Simulation summary

Compound & Space group & Theory & Result \\
\hline
MgPo & P6$_3$mc & r2SCAN & shear modulus 11 GPa; Young's modulus 30 GPa \\
(22$\bar{1}$) Ca$_2$Tc$_3$O$_8$ surface & C2/m & r2SCAN & surface energy 1.30 J/m2 \\
SnSiF & P2 & r²SCAN+rVV10 & volume 21.6 Å³/atom \\
Cu$_2$MnWTe$_5$ & P$\bar{4}$2$_1$m & r²SCAN+rVV10 & formation energy -0.16 eV/atom \\